MgZnO2 [P3m1], +1.5% biaxial strain in the (0001) plane | LDA | lattice constant a: 3.280 Å | lattice constant c: 4.966 Å | density: 4.367 g/cm³ | mean distance to the nearest neighbour: 1.961 Å | shortest distance from Zn to its first shell of neighbours: 1.967 Å | longest distance from Zn to its first shell of neighbours: 1.968 Å
HfTiSSe3 [P3m1], uniaxially strained by -0.75% along [11-20] | PBE+D3(BJ) | lattice constant a: 3.575 Å | lattice constant c: 11.80 Å | density: 6.327 g/cm³ | mean distance to the nearest neighbour: 2.558 Å | shortest distance from Hf to its first shell of neighbours: 2.516 Å | longest distance from Hf to its first shell of neighbours: 2.655 Å
Sc3InN4 [Cmmm] | PBEsol | lattice constant a: 6.347 Å | lattice constant b: 9.066 Å | lattice constant c: 3.199 Å | density: 5.515 g/cm³ | mean distance to the nearest neighbour: 2.229 Å | shortest distance from N to its first shell of neighbours: 2.202 Å
Sc2GaAlO6 [R3], biaxial ε_∥ = +3%, (0001) plane | PBEsol | lattice constant a: 5.256 Å | lattice constant c: 13.43 Å | density: 4.383 g/cm³ | mean distance to the nearest neighbour: 1.979 Å | shortest distance from Al to its first shell of neighbours: 1.929 Å | longest distance from Al to its first shell of neighbours: 2.009 Å
GeC [Cm], uniaxially strained by -1.2% along [010] | PBEsol | lattice constant a: 10.13 Å | lattice constant b: 2.901 Å | lattice constant c: 6.906 Å | density: 5.766 g/cm³ | mean distance to the nearest neighbour: 1.847 Å | shortest distance from Ge to its first shell of neighbours: 1.928 Å
Eu5Bi2P2 [Cmce] | PBE+U | lattice constant a: 16.46 Å | lattice constant b: 8.341 Å | lattice constant c: 8.397 Å
WCrO4 [P-421m], +3% biaxial strain in the (110) plane | PBEsol | lattice constant a: 4.735 Å | lattice constant c: 5.703 Å | density: 7.794 g/cm³ | mean distance to the nearest neighbour: 1.932 Å | shortest distance from O to its first shell of neighbours: 1.881 Å | longest distance from O to its first shell of neighbours: 2.121 Å
CdTi4P4S [I4/mmm] | PBEsol | lattice constant a: 8.630 Å | lattice constant c: 4.959 Å | density: 4.136 g/cm³ | mean distance to the nearest neighbour: 2.404 Å | shortest distance from S to its first shell of neighbours: 2.479 Å | longest distance from S to its first shell of neighbours: 2.676 Å
BaSrSb4O12 [P2/m], biaxial ε_∥ = -0.75%, (001) plane | PBE | lattice constant a: 5.334 Å | lattice constant b: 9.241 Å | lattice constant c: 5.715 Å | density: 5.329 g/cm³ | mean distance to the nearest neighbour: 2.087 Å | shortest distance from Ba to its first shell of neighbours: 2.686 Å
MgZn3O4 [R3m] | PBEsol | lattice constant a: 3.229 Å | lattice constant c: 31.49 Å | density: 4.982 g/cm³ | mean distance to the nearest neighbour: 1.971 Å
MnCoNi2 [F-43m] | PBEsol | lattice constant a: 5.594 Å | density: 8.774 g/cm³ | mean distance to the nearest neighbour: 2.422 Å
CdGa2S4 [Fd-3m] | r²SCAN | lattice constant a: 10.42 Å | density: 4.462 g/cm³ | mean distance to the nearest neighbour: 2.476 Å | shortest distance from S to its first shell of neighbours: 2.473 Å | longest distance from S to its first shell of neighbours: 2.500 Å; vs experiment: CdGa2S4 (tetragonal chalcopyrite type, I-4): density 4.032 g/cm³ (calculated from lattice parameters)